DFT (r2SCAN) predicts that Ba2Pt4Ga3Si (P-4m2) has an electrons per atom (filled shells, Ga 4p) of 2.2, a band centre from the Fermi level (filled shells, Ga 4p) of -3.32 eV, an electrons per atom (filled shells, Si 3p) of 2.9 and a band centre from the Fermi level (filled shells, Si 3p) of -3.24 eV.
DFT (r2SCAN) predicts that tetragonal Sn3CoY (No. 107) has an electrons per atom (filled shells, Sn 5p) of 2.7 and a band centre from the Fermi level (filled shells, Sn 5p) of -3.44 eV.
DFT (r2SCAN) gives tetragonal Zr2NiN2 (No. 139) an electrons per atom (filled shells, Ni 3d) of 8.7, a band centre from the Fermi level (filled shells, Ni 3d) of -2.32 eV, an electrons per atom (filled shells, Zr 4d) of 2.5, a band centre from the Fermi level (filled shells, Zr 4d) of -3.89 eV, an electrons per atom (filled shells, N 2p) of 4.2 and a band centre from the Fermi level (filled shells, N 2p) of -5.37 eV.
DFT (r2SCAN) gives La2Pd3Ge5 (Ibam) an electrons per atom (filled shells, La 5d) of 2.2, a band centre from the Fermi level (filled shells, La 5d) of -2.80 eV, an electrons per atom (filled shells, La 4f) of 0.2, a band centre from the Fermi level (filled shells, La 4f) of -1.91 eV, an electrons per atom (filled shells, Pd 4d) of 9.2 and a band centre from the Fermi level (filled shells, Pd 4d) of -3.84 eV.
DFT (r2SCAN) predicts that orthorhombic Co5CaGe3 (No. 63) has an electrons per atom (filled shells, Co 3d) of 7.9, a band centre from the Fermi level (filled shells, Co 3d) of -2.28 eV, an electrons per atom (filled shells, Ge 4s) of 1.5, a band centre from the Fermi level (filled shells, Ge 4s) of -9.42 eV, an electrons per atom (filled shells, Ge 4p) of 3.3 and a band centre from the Fermi level (filled shells, Ge 4p) of -3.69 eV.
r2SCAN+U predicts that triclinic MoNdBa2O6 (No. 2) has an electrons per atom (filled shells, Ba 5p) of 5.9, a band centre from the valence band top (filled shells, Ba 5p) of -12.40 eV, an electrons per atom (filled shells, Nd 5d) of 1.3, a band centre from the valence band top (filled shells, Nd 5d) of -3.79 eV, an electrons per atom (filled shells, Mo 4d) of 3.4 and a band centre from the valence band top (filled shells, Mo 4d) of -4.77 eV.
DFT (r2SCAN) gives rhombohedral IrCdBa3O6 (No. 167) an electrons per atom (filled shells, Ba 5p) of 5.9, a band centre from the valence band top (filled shells, Ba 5p) of -12.30 eV, an electrons per atom (filled shells, Cd 4d) of 9.9, a band centre from the valence band top (filled shells, Cd 4d) of -8.23 eV, an electrons per atom (filled shells, Ir 5d) of 6.7 and a band centre from the valence band top (filled shells, Ir 5d) of -3.45 eV.
DFT (r2SCAN) gives rhombohedral Y5Ca3S8 (No. 166) an electrons per atom (filled shells, Y 4d) of 2.2, an electrons per atom (filled shells, S 3p) of 4.9 and a band centre from the Fermi level (filled shells, S 3p) of -5.23 eV.
DFT (r2SCAN) gives monoclinic Ga3CoY3 (No. 12) an electrons per atom (filled shells, Ga 4p) of 2.5 and a band centre from the Fermi level (filled shells, Ga 4p) of -1.93 eV.
DFT (r2SCAN) gives hexagonal Sn2AlHf6 (No. 189) an electrons per atom (filled shells, Sn 5p) of 3.1 and a band centre from the Fermi level (filled shells, Sn 5p) of -2.73 eV.
DFT (r2SCAN) gives monoclinic ZnMnLa4 (No. 12) an electrons per atom (filled shells, La 5d) of 2.5, a band centre from the Fermi level (filled shells, La 5d) of -1.06 eV, an electrons per atom (filled shells, La 4f) of 0.1, a band centre from the Fermi level (filled shells, La 4f) of -0.71 eV, an electrons per atom (filled shells, Mn 3d) of 5.4 and a band centre from the Fermi level (filled shells, Mn 3d) of -3.57 eV.
r2SCAN+U predicts that SrZnFe(PO4)2 (P-1) has an electrons per atom (filled shells, Zn 3d) of 9.9, a band centre from the valence band top (filled shells, Zn 3d) of -5.85 eV, an electrons per atom (filled shells, Fe 3d) of 6.2, a band centre from the valence band top (filled shells, Fe 3d) of -3.25 eV, an electrons per atom (filled shells, P 3p) of 1.0 and a band centre from the valence band top (filled shells, P 3p) of -6.60 eV.
DFT (r2SCAN) gives Ba2Ag6InAl (C2/m) an electrons per atom (filled shells, Ba 5p) of 6.0, a band centre from the Fermi level (filled shells, Ba 5p) of -14.23 eV, an electrons per atom (filled shells, Ag 4d) of 9.8, a band centre from the Fermi level (filled shells, Ag 4d) of -5.01 eV, an electrons per atom (filled shells, In 5s) of 1.5 and a band centre from the Fermi level (filled shells, In 5s) of -5.76 eV.
DFT (r2SCAN) predicts that orthorhombic Ga2NiHf (No. 63) has an electrons per atom (filled shells, Hf 5d) of 3.1, a band centre from the Fermi level (filled shells, Hf 5d) of -2.95 eV, an electrons per atom (filled shells, Ni 3d) of 8.8, a band centre from the Fermi level (filled shells, Ni 3d) of -2.63 eV, an electrons per atom (filled shells, Ga 4s) of 1.0 and a band centre from the Fermi level (filled shells, Ga 4s) of -7.69 eV.
DFT (r2SCAN) gives trigonal Pd2SbTe3 (No. 164) an electrons per atom (filled shells, Te 5s) of 1.9, a band centre from the Fermi level (filled shells, Te 5s) of -11.66 eV, an electrons per atom (filled shells, Te 5p) of 4.1 and a band centre from the Fermi level (filled shells, Te 5p) of -3.39 eV.
DFT (r2SCAN) predicts that Sc4NiPd2Zn (R-3m) has an electrons per atom (filled shells, Zn 3d) of 9.9 and a band centre from the Fermi level (filled shells, Zn 3d) of -7.39 eV.